compound; system; method; remark; result
HfO2 (hafnium dioxide); He interstitial migration, polar orthorhombic, q=0; RPA+ on r²SCAN's orbitals; this method missed its lab check; activation energy for migration along [0 0 1] 1.49 eV
Al2O3; Cl migration by the interstitial mechanism, corundum, charge +1; DFT-HSE06; this method missed its lab check; 3D migration barrier 1.69 eV